First-principles data

With r²SCAN+rVV10, we obtain for scandium-doped bulk GaN in the graphite-like hexagonal phase (sheets held planar, 33.3% total doping on a cation basis, alternating doped and undoped sheets) (σ = 0, Ga32Sc16N48 supercell) an effective coordination of Sc atoms of 4.6, an average length of bonds to Sc of 2.095 angstrom, an effective coordination of Ga atoms of 4.3, an average length of bonds to Ga of 2.032 angstrom, an effective coordination of N atoms of 4.4 and an average length of bonds to N of 2.051 angstrom. Calculations on polar o-ZrO2 with 6.25% of the cations replaced by Sc and 1.56% of the O sites left vacant as compensation (epitaxial constraint: polar phase (111), biaxial strain 0%, orientation of lowest energy for this phase, 1 SQS, Zr30Sc2O63) with r²SCAN+rVV10 yield an effective coordination of Sc atoms of 6.2, an average length of bonds to Sc of 2.138 angstrom, an effective coordination of Zr atoms of 6.7, an average length of bonds to Zr of 2.143 angstrom, an effective coordination of O atoms of 3.4 and an average length of bonds to O of 2.142 angstrom. Calculations on centrosymmetric orthorhombic (Pbcn) Hf0.5Zr0.5O2 with Sc dopants on 6.25% of the metal sites and dopant-compensating vacancies on 1.56% of the O sites (epitaxial constraint: polar phase (001), biaxial strain -3%, orientation of lowest energy for this phase, 1 SQS, Hf15Zr15Sc2O63) with r²SCAN+rVV10 yield an effective coordination of Sc atoms of 5.4, an average length of bonds to Sc of 2.061 angstrom, an effective coordination of Hf atoms of 5.7, an average length of bonds to Hf of 2.060 angstrom, an effective coordination of Zr atoms of 5.7 and an average length of bonds to Zr of 2.081 angstrom. Calculations on polar o-HfO2 with 6.25% of the cations replaced by Sc and 1.56% of the O sites left vacant as compensation ((001) film, -1% epitaxial strain, one Hf30Sc2O63 SQS supercell) with r²SCAN+rVV10 yield an effective coordination of Sc atoms of 6.3, an average length of bonds to Sc of 2.127 angstrom, an effective coordination of Hf atoms of 6.7, an average length of bonds to Hf of 2.120 angstrom, an effective coordination of O atoms of 3.4 and an average length of bonds to O of 2.119 angstrom. Calculations on t-phase HfO2 (P42/nmc) with 6.25% Sc (cation-site basis) and 1.56% compensating O vacancies (O-site basis) (fully relaxed Hf30Sc2O63 supercell, one special quasi-random structure) with r²SCAN+rVV10 yield an effective coordination of Sc atoms of 6.3, an average length of bonds to Sc of 2.162 angstrom, an effective coordination of Hf atoms of 6.7, an average length of bonds to Hf of 2.140 angstrom, an effective coordination of O atoms of 3.4 and an average length of bonds to O of 2.141 angstrom. Calculations on rutile TiO2 with 1 Ti replaced by Sc and 1 O by Cl in a supercell of 8 formula units (lowest-energy configuration found, relaxed to zero stress, space group Cm) with r²SCAN+rVV10 (remark: not checked against measurements) yield a Sc-site ECoN of 6, a maximum displacement of scandium atoms from their ideal sites of 0.03 angstrom, a maximum displacement of oxygen atoms from their ideal sites of 0.20 angstrom and a maximum displacement of chlorine atoms from their ideal sites of 0.09 angstrom. Calculations on antipolar orthorhombic (Pbca) HfO2 with Sc on 6.25% of the cation sites and Nb on 6.25% of the cation sites (stress-free, one quasi-random Hf28Sc2Nb2O64 cell) with r²SCAN+rVV10 yield an effective coordination of Sc atoms of 6.8, an average length of bonds to Sc of 2.161 angstrom, an effective coordination of Hf atoms of 6.8, an average length of bonds to Hf of 2.131 angstrom, an effective coordination of Nb atoms of 6.7 and an average length of bonds to Nb of 2.051 angstrom. With r²SCAN+rVV10, we obtain for scandium-doped HfO2, antipolar orthorhombic phase (Pbca), 12.5% of cation sites doped, 3.12% of oxygen sites vacant as compensation (fully relaxed Hf28Sc4O62 supercell, one special quasi-random structure) an effective coordination of Sc atoms of 6.3, an average length of bonds to Sc of 2.139 angstrom, an effective coordination of Hf atoms of 6.6, an average length of bonds to Hf of 2.121 angstrom, an effective coordination of O atoms of 3.4 and an average length of bonds to O of 2.123 angstrom. Calculations on 3.12 cat.% La + 3.12 cat.% Sc co-doped tetragonal Hf0.5Zr0.5O2 (P42/nmc) with compensating O vacancies on 1.56% of O sites (fully relaxed Hf15Zr15LaScO63 supercell, one special quasi-random structure) with r²SCAN+rVV10 (remark: the tetragonal cell is distorted, and is tetragonal only on average) yield an effective coordination of Sc atoms of 6.2, an average length of bonds to Sc of 2.152 angstrom, an effective coordination of O atoms of 3.4 and an average length of bonds to O of 2.145 angstrom. Calculations on polar orthorhombic (Pca21) ZrO2 with Sc on 12.5% of the cation sites and Ta on 12.5% of the cation sites (stress-free, one quasi-random Zr24Sc4Ta4O64 cell) with r²SCAN+rVV10 yield an effective coordination of Sc atoms of 6.6, an average length of bonds to Sc of 2.155 angstrom, an effective coordination of Zr atoms of 6.7, an average length of bonds to Zr of 2.142 angstrom, an effective coordination of Ta atoms of 6.5 and an average length of bonds to Ta of 2.041 angstrom. With r²SCAN+rVV10, we obtain for polar o-ZrO2 with 18.8% of the cations replaced by Sc and 4.69% of the O sites left vacant as compensation (fully relaxed Zr26Sc6O61 supercell, one special quasi-random structure) (remark: a more distorted form of the stress-free polar phase is lower) an effective coordination of Sc atoms of 6.0, an average length of bonds to Sc of 2.120 angstrom, an effective coordination of Zr atoms of 6.6, an average length of bonds to Zr of 2.142 angstrom, an effective coordination of O atoms of 3.4 and an average length of bonds to O of 2.139 angstrom. Calculations on LaScO3 perovskite ((001) thin film at a biaxial misfit strain of 0%, Pnma symmetry) with r²SCAN+rVV10 (remark: not checked against measurements) yield a Sc-site ECoN of 6, a maximum displacement of scandium atoms from their ideal sites of 0.00 angstrom and a maximum displacement of oxygen atoms from their ideal sites of 0.58 angstrom. With r²SCAN+rVV10, we obtain for tetragonal HfO2:Sc,Nb (P42/nmc, 12.5% Sc and 12.5% Nb relative to all cations) (fully relaxed Hf24Sc4Nb4O64 supercell, one special quasi-random structure) an effective coordination of Sc atoms of 6.3, an average length of bonds to Sc of 2.152 angstrom, an effective coordination of Hf atoms of 6.6, an average length of bonds to Hf of 2.131 angstrom, an effective coordination of Nb atoms of 5.0 and an average length of bonds to Nb of 1.962 angstrom. With r²SCAN+rVV10, we obtain for layered hexagonal (held flat) GaN with Sc on 50% of the cation sites, with the dopants filling adjacent basal planes in turn (stress-free, Ga24Sc24N48 cell) an effective coordination of Sc atoms of 4.7, an average length of bonds to Sc of 2.113 angstrom, an effective coordination of Ga atoms of 4.9, an average length of bonds to Ga of 2.084 angstrom, an effective coordination of N atoms of 4.8 and an average length of bonds to N of 2.098 angstrom. Calculations on 3.12 cat.% Ga + 3.12 cat.% Sc co-doped tetragonal Hf0.5Zr0.5O2 (P42/nmc) with compensating O vacancies on 1.56% of O sites (fully relaxed Hf15Zr15GaScO63 supercell, one special quasi-random structure) with r²SCAN+rVV10 yield an effective coordination of Sc atoms of 6.6, an average length of bonds to Sc of 2.161 angstrom, an effective coordination of O atoms of 3.3 and an average length of bonds to O of 2.131 angstrom. With r²SCAN+rVV10, we obtain for the tetragonal (P42/nmc) phase of HfO2 with cation-site Sc on 3.12% of cation sites and anion-site H on 1.56% of anion sites (fully relaxed Hf31ScO63H supercell, one special quasi-random structure) an effective coordination of Sc atoms of 6.6, an average length of bonds to Sc of 2.141 angstrom, an effective coordination of Hf atoms of 6.6, an average length of bonds to Hf of 2.138 angstrom, an effective coordination of O atoms of 3.3 and an average length of bonds to O of 2.139 angstrom.